Q: What does ωB97M-V without VV10//ωB97X-D3(BJ) give for gaseous MoCp(OH) (name: (cyclopentadienyl)(hydroxo)molybdenum) (remark: not checked against measurements)?
A: The rotationally averaged electronic polarisability in the static limit is 14.1 Å³.

Task: estimate the rev-vdW-DF2 result for the surface reaction MoCl5(ads) + SiH3(ads) → MoCl4(ads) + SiH3Cl(ads) on Si-terminated Mo3Si(110) (remark: this method missed its lab check; close to its periodic image, so may depend on the cell's size).
Answer: barrier height from the separately adsorbed reactants 0.88 eV

Task: estimate the rev-vdW-DF2 result for the loss of one H atom from adsorbed NHNH to the Ru(10-11) surface, leaving NHN* and H* (remark: this method missed its lab check).
Answer: forward barrier Ea,fwd, referenced to the adsorbed reactant 0.99 eV and transition-state energy relative to the gas-phase reactant -2.42 eV

Q: What does HSE06 on r2SCAN geometries give for a Ga atom (bonded to 4 O; to 5 O without the defect; 2.31 Å from the defect) at interstitial H (charge -1; as a hydroxyl; nearest metals Ga at 2.3 Å, Ga at 2.5 Å, Zn at 2.8 Å, In at 2.9 Å and In at 3.0 Å) in InGaZnO4 (amorphous) (remark: such values missed their lab check; a learned potential made the glass; it may ionize in a larger cell; metals trap two of the electrons, and in HSE06 such forms are almost never as stable as charge +1; includes a lasting rearrangement of the glass)?
A: The ⁷¹Ga QCC (C_Q) is 19.5 MHz.

Q: What does G0W0 from r2SCAN + r2SCAN relaxation energies give for a carbon interstitial in polar orthorhombic hafnium dioxide in Pca2_1 (remark: a lower state may be missing; an unsure finite-size correction; the host's gap may be too narrow; not converged with the cell's size; not checked against measurements)?
A: The (2+/4+) CTL above the VBM is 2.51 eV.

Task: estimate the r2SCAN+rVV10 result for the removal of one surface atom as SiCl(g) on Si0.5Ge0.5(100)-(2×1) with one H per dimer atom, after substituting Cl for 4.9 H per nm² (cell area 1.23 nm²) (remark: not checked against measurements; an upper bound; one random arrangement of the alloy).
Answer: removal energy of the most easily removed site found, with surface species providing any ligands 5.62 eV

Q: What does r2SCAN+rVV10 on rescaled rev-vdW-DF2 geometries give for S substituting for one Al atom in the outermost atomic layer of Al-terminated Al3Ta(110) (remark: the same calculation in rev-vdW-DF2 missed its lab check on pure metals)?
A: The E_sub (S from H2S(g) − H2(g), Al to Al(s)) is -0.14 eV and the impurity segregation energy, E(this site) − E(same site type 5.3 Å deep) is -2.10 eV.

Task: estimate the HSE06-D3(BJ)//r2SCAN+rVV10 result for H2 adsorbed on methylated amorphous SiO2 (a model of SiOCH), with 2.8 Si-CH3 and 1.4 OH per nm², carrying the product of O-H* + Ru(EtCp)(dmpd) → O-Ru(EtCp)* + Hdmpd (supercell area of 1.45 nm²) (remark: not checked against measurements; one patch of a glass that a learned potential made; the precursor's own reaction is doubtful; the slab may have a lower form).
Answer: adsorption energy for molecular (undissociated) adsorption, negative if favorable -0.53 eV